DFT (r2SCAN) gives a (100) slab of TlSc₃O₅ (space group Pnma) a surface energy of 0.77 J/m². DFT (r2SCAN) predicts that Hf₄Zr₁₆O₃₇S (space group P1) has a net moment of 0.00 μB per atom. DFT (r2SCAN) predicts that a (001) slab of K₂Nb₅O₈ (space group P4/mmm) has a surface energy of 0.48 J/m². DFT (r2SCAN) gives ordered In₀.₅Al₀.₅Se₀.₄₃₇₅S₀.₅₆₂₅ (space group P-1) an energy of formation of -0.88 eV per atom. DFT (r2SCAN) predicts that TlBa2SbO6 (space group C2/m) has an energy of formation of -2.11 eV per atom. the study of doping limits (r²SCAN, against HSE06's band edges) gives thenardite-type Cd₂SiO₄ a n-type doping limit below the conduction-band bottom of -0.88 eV. r²SCANh predicts that Bi2Ti5Sn17O48 (space group P1) has a calculated least direct gap of 2.26 eV, a calculated band gap with spin-orbit coupling of 2.06 eV, a density of 6.70 g/cm³ and an energy above competing phases of 40 meV/atom. DFT (r2SCAN) gives TlCd₂O₂(BO₃) (space group P2/m) (remark: no self-trapped carrier was found) an electron self-trapping energy of 0.00 eV. DFT (r2SCAN) predicts that TlPaO₃ (space group Pm-3m) has a mean surface energy of the equilibrium shape of 0.85 J/m², a share of the equilibrium shape on its main form of face of 56 %, a flatness of the equilibrium shape of 1, an elongation of the equilibrium shape of 1, a sphericity of the equilibrium shape of 0.92 and a formation energy of a 5 nm particle of -2.831 eV per atom. r²SCAN+rVV10 gives LiBaGaN₂ (space group P2₁/c) a net moment of 0.00 μB per atom. DFT (r2SCAN) predicts that Sr₅Sn₂O₉ (space group P4₂/mnm) has a density of 5.51 g/cm³, an energy above competing phases of 22 meV/atom and a cohesive energy of 5.23 eV/atom. DFT (r2SCAN) predicts that Mg₃Te₂I₂ (space group P-3m1) has a bulk modulus of 19 GPa. hybrid DFT (HSE06) predicts that reedmergnerite (NaSi₃BO₈) has a calculated least direct gap of 7.29 eV. DFT (r2SCAN) predicts that W₆GaSi (space group Pmma) has a net moment of 0.00 μB per atom. band alignment (HSE06, as a correction to r²SCAN+rVV10) gives a (101) slab of KNa₂NbS₄ (space group P-42₁c) (against: InP) (remark: about 1.8 eV more on a face of like energy) a barrier for holes from InP by HSE06 at the most stable face of -0.72 eV. DFT (r2SCAN) gives Y7TcSi8O28 (space group P1) a shear modulus of 60 GPa and a Young's modulus of 153 GPa. In experiments on Zn2SiO4 (willemite, R-3), the band gap is 5.4 eV. hybrid DFT (HSE06) gives Zn₂SiO₄ phase IV a calculated least direct gap of 4.65 eV. DFT (r2SCAN) gives RuIr4Pd2Hg2CdGa6 (space group Pmm2) a density of 13.48 g/cm³, an energy above competing phases of 33 meV/atom, a cohesive energy of 4.28 eV/atom and a states at Fermi level of 0.24 per eV per atom. DFT (r2SCAN) predicts that a (111) slab of Ta₃W₅Mo₄ (space group C2/m) has a work function of 4.33 eV. a hydrogen-like model (on r²SCAN's band mass) gives O-site F in Zn₃BeO₄ (space group I-42m) (remark: a hydrogen-like estimate) a defect's deepest level by HSE06, from the nearer band edge of 0.05 eV and a dopant donor level below the conduction-band bottom, by HSE06 of 0.05 eV. DFT (r2SCAN) predicts that CoPtH (space group P4/mmm) has an energy of formation of 0.04 eV per atom. r²SCAN+rVV10 gives Cu2InTe2 (space group I4/mmm) a volume of 23.4 Å³ per atom. DFT (r2SCAN) gives BeSiAs₂ (space group Pmc2₁) a calculated band gap of 0.89 eV. DFT (r2SCAN) predicts that Rb2CdSn2S4 (space group Iba2) has a net moment of 0.00 μB per atom. r²SCAN+rVV10 gives CaPbZnWO6 (space group Pc) a calculated band gap of 2.83 eV. r²SCAN+rVV10 predicts that TaHS₂ (space group P6₃/mmc) has an energy of formation of -1.01 eV per atom. DFT (r2SCAN) gives LaZrO2N (space group Pnma) a volume of 14.1 Å³ per atom. G0W0@r²SCAN predicts that Li₂SiTeSe₂ (space group Cmc2₁) (start: r²SCAN) has a least direct gap by G0W0 from r2SCAN of 3.68 eV and an excess of the least direct gap over the band gap by G0W0 from r2SCAN of 0.15 eV. r²SCAN+D4 predicts that SiSe₂ (space group C2/c) has a bulk modulus of 22 GPa. DFT (r2SCAN) gives a (11-1) slab of Ta₂V₃S₈ (space group C2/m) (remark: on the S side of (11−1), next to S and V) a barrier to splitting gaseous H2 in r2SCAN of 0.85 eV, a barrier to splitting adsorbed H2 in r2SCAN of 1.06 eV, a transition-state energy for splitting H2 in r2SCAN of 0.85 eV and an energy of H2's fragments side by side in r2SCAN of 0.74 eV. DFT (r2SCAN) predicts that Mg₃IrO₆ (space group R-3) has a largest atomic moment of 1.18 μB, a magnetisation of 0.00 T and a lead of parallel spins over the best other order of -60 meV per magnetic atom. r²SCAN+rVV10 predicts that NaCaMgCo₂Ge₂ (space group P4/nmm) (remark: the magnetic order is undecided) has a largest atomic moment of 0.56 μB, a magnetisation of 0.00 T, a size of the spin polarisation at Fermi level of 0.00 % and a lead of parallel spins over the best other order of -2 meV per magnetic atom.